Simulation summary

gas-phase dissociation Si(CH2SiMe3)Cl3 → SiCl3 + CH2SiMe3; B2GP-PLYP-D3(BJ)//ωB97X-D3(BJ) (remark: not checked against measurements); BDE(0 K): 4.03 eV